Computed values

formula	symmetry	functional	remark	energy of mixing from Sr2As2O2Te3 and Sr2As2O2Se3 in the C2/m structure [meV/atom]
monoclinic Sr2As2O2Te2Se	C2/m	PBEsol	doubtful: the cell and its end members may not have kept one structure	-10.72